When gaseous AlMe(NHMe) (name: methyl(methylamido)aluminium) is calculated with G0W0@ωB97X-D3(BJ)//ωB97X-D3(BJ) (remark: not checked against measurements), the binding energy of occupied level 13 (counted from the highest, with levels of like energy grouped) is 26.7 eV.
When gaseous WI2 (name: tungsten diiodide) is calculated with G0W0@ωB97X-D3(BJ)//ωB97X-D3(BJ) (remark: not checked against measurements), the binding energy of occupied level 13 (counted from the highest, with levels of like energy grouped) is 20.9 eV.
We ran G0W0@ωB97X-D3(BJ)//ωB97X-D3(BJ) on gaseous MoCl(NH2) (name: amidochloromolybdenum) (remark: not checked against measurements) and found that its binding energy of occupied level 13 (counted from the highest, with levels of like energy grouped) is 16.7 eV, its binding energy of occupied level 14 (counted from the highest, with levels of like energy grouped) is 23.6 eV and its binding energy of occupied level 15 (counted from the highest, with levels of like energy grouped) is 26.4 eV.
When gaseous SiEt(NMe2)2 (name: bis(dimethylamido)(ethyl)silicon) is calculated with G0W0@ωB97X-D3(BJ)//ωB97X-D3(BJ) (remark: not checked against measurements), the binding energy of occupied level 13 (counted from the highest, with levels of like energy grouped) is 14.5 eV, the binding energy of occupied level 14 (counted from the highest, with levels of like energy grouped) is 14.9 eV, the binding energy of occupied level 15 (counted from the highest, with levels of like energy grouped) is 14.9 eV, the binding energy of occupied level 16 (counted from the highest, with levels of like energy grouped) is 15.2 eV, the binding energy of occupied level 17 (counted from the highest, with levels of like energy grouped) is 15.5 eV and the binding energy of occupied level 18 (counted from the highest, with levels of like energy grouped) is 16.1 eV.
When gaseous Mo(NtBu)(NH2)2 (name: diamido(tert-butylimido)molybdenum) is calculated with G0W0@ωB97X-D3(BJ)//ωB97X-D3(BJ) (remark: not checked against measurements; a ground state's spin is unsure), the binding energy of occupied level 13 (counted from the highest, with levels of like energy grouped) is 15.4 eV, the binding energy of occupied level 14 (counted from the highest, with levels of like energy grouped) is 16.3 eV, the binding energy of occupied level 15 (counted from the highest, with levels of like energy grouped) is 17.6 eV, the binding energy of occupied level 16 (counted from the highest, with levels of like energy grouped) is 22.3 eV, the binding energy of occupied level 17 (counted from the highest, with levels of like energy grouped) is 22.7 eV and the binding energy of occupied level 18 (counted from the highest, with levels of like energy grouped) is 25.8 eV.
We ran G0W0@ωB97X-D3(BJ)//ωB97X-D3(BJ) on gaseous Ru(dmbd)(CO)2 (name: dicarbonyl(2,3-dimethylbutadiene)ruthenium) (remark: not checked against measurements) and found that its binding energy of occupied level 13 (counted from the highest, with levels of like energy grouped) is 15.3 eV, its binding energy of occupied level 14 (counted from the highest, with levels of like energy grouped) is 15.5 eV, its binding energy of occupied level 15 (counted from the highest, with levels of like energy grouped) is 16.3 eV, its binding energy of occupied level 16 (counted from the highest, with levels of like energy grouped) is 16.8 eV, its binding energy of occupied level 17 (counted from the highest, with levels of like energy grouped) is 18.3 eV and its binding energy of occupied level 18 (counted from the highest, with levels of like energy grouped) is 20.1 eV.
We ran G0W0@ωB97X-D3(BJ)//ωB97X-D3(BJ) on gaseous WSCl3 (name: trichlorosulfidotungsten) (remark: not checked against measurements) and found that its binding energy of occupied level 13 (counted from the highest, with levels of like energy grouped) is 25.1 eV and its binding energy of occupied level 14 (counted from the highest, with levels of like energy grouped) is 25.6 eV.
We ran G0W0@ωB97X-D3(BJ)//ωB97X-D3(BJ) on gaseous Ta(SiMe3)Cl4 (name: tetrachloro(trimethylsilyl)tantalum) (remark: not checked against measurements) and found that its binding energy of occupied level 13 (counted from the highest, with levels of like energy grouped) is 14.1 eV, its binding energy of occupied level 14 (counted from the highest, with levels of like energy grouped) is 14.5 eV, its binding energy of occupied level 15 (counted from the highest, with levels of like energy grouped) is 14.6 eV, its binding energy of occupied level 16 (counted from the highest, with levels of like energy grouped) is 14.8 eV, its binding energy of occupied level 17 (counted from the highest, with levels of like energy grouped) is 15.9 eV and its binding energy of occupied level 18 (counted from the highest, with levels of like energy grouped) is 22.2 eV.
When gaseous RuF4 (name: ruthenium tetrafluoride) is calculated with G0W0@ωB97X-D3(BJ)//ωB97X-D3(BJ) (remark: not checked against measurements), the binding energy of occupied level 13 (counted from the highest, with levels of like energy grouped) is 18.0 eV, the binding energy of occupied level 14 (counted from the highest, with levels of like energy grouped) is 18.3 eV, the binding energy of occupied level 15 (counted from the highest, with levels of like energy grouped) is 18.8 eV, the binding energy of occupied level 16 (counted from the highest, with levels of like energy grouped) is 19.0 eV, the binding energy of occupied level 17 (counted from the highest, with levels of like energy grouped) is 36.3 eV and the binding energy of occupied level 18 (counted from the highest, with levels of like energy grouped) is 37.0 eV.
When gaseous NBr2 (name: nitrogen dibromide) is calculated with G0W0@ωB97X-D3(BJ)//ωB97X-D3(BJ) (remark: not checked against measurements), the binding energy of occupied level 13 (counted from the highest, with levels of like energy grouped) is 21.9 eV, the binding energy of occupied level 14 (counted from the highest, with levels of like energy grouped) is 25.3 eV, the binding energy of occupied level 15 (counted from the highest, with levels of like energy grouped) is 28.2 eV and the binding energy of occupied level 16 (counted from the highest, with levels of like energy grouped) is 29.1 eV.
When gaseous NiPr2 (name: diisopropylaminyl radical) is calculated with G0W0@ωB97X-D3(BJ)//ωB97X-D3(BJ) (remark: not checked against measurements), the binding energy of occupied level 13 (counted from the highest, with levels of like energy grouped) is 15.8 eV, the binding energy of occupied level 14 (counted from the highest, with levels of like energy grouped) is 16.5 eV, the binding energy of occupied level 15 (counted from the highest, with levels of like energy grouped) is 18.4 eV, the binding energy of occupied level 16 (counted from the highest, with levels of like energy grouped) is 19.5 eV, the binding energy of occupied level 17 (counted from the highest, with levels of like energy grouped) is 22.4 eV and the binding energy of occupied level 18 (counted from the highest, with levels of like energy grouped) is 23.0 eV.
We ran G0W0@ωB97X-D3(BJ)//ωB97X-D3(BJ) on gaseous Co(CO)3(NO) (name: tricarbonyl(nitrosyl)cobalt) (remark: not checked against measurements; spin-contaminated) and found that its binding energy of occupied level 13 (counted from the highest, with levels of like energy grouped) is 17.6 eV, its binding energy of occupied level 14 (counted from the highest, with levels of like energy grouped) is 19.4 eV, its binding energy of occupied level 15 (counted from the highest, with levels of like energy grouped) is 19.7 eV, its binding energy of occupied level 16 (counted from the highest, with levels of like energy grouped) is 21.1 eV, its binding energy of occupied level 17 (counted from the highest, with levels of like energy grouped) is 22.5 eV and its binding energy of occupied level 18 (counted from the highest, with levels of like energy grouped) is 35.5 eV.
We ran G0W0@ωB97X-D3(BJ)//ωB97X-D3(BJ) on gaseous PtCl2(cod) (name: dichloro(1,5-cyclooctadiene)platinum) (remark: not checked against measurements) and found that its binding energy of occupied level 13 (counted from the highest, with levels of like energy grouped) is 13.5 eV, its binding energy of occupied level 14 (counted from the highest, with levels of like energy grouped) is 14.0 eV, its binding energy of occupied level 15 (counted from the highest, with levels of like energy grouped) is 15.3 eV, its binding energy of occupied level 16 (counted from the highest, with levels of like energy grouped) is 15.7 eV, its binding energy of occupied level 17 (counted from the highest, with levels of like energy grouped) is 16.6 eV and its binding energy of occupied level 18 (counted from the highest, with levels of like energy grouped) is 17.7 eV.
We ran G0W0@ωB97X-D3(BJ)//ωB97X-D3(BJ) on gaseous Sb(SiMe3) (name: (trimethylsilyl)antimony) (remark: not checked against measurements) and found that its binding energy of occupied level 13 (counted from the highest, with levels of like energy grouped) is 22.1 eV and its binding energy of occupied level 14 (counted from the highest, with levels of like energy grouped) is 23.0 eV.
We ran G0W0@ωB97X-D3(BJ)//ωB97X-D3(BJ) on gaseous BCl2(NSi2H6) (name: dichloro(disilylamino)borane) and found that its binding energy of occupied level 13 (counted from the highest, with levels of like energy grouped) is 18.7 eV and its binding energy of occupied level 14 (counted from the highest, with levels of like energy grouped) is 19.0 eV.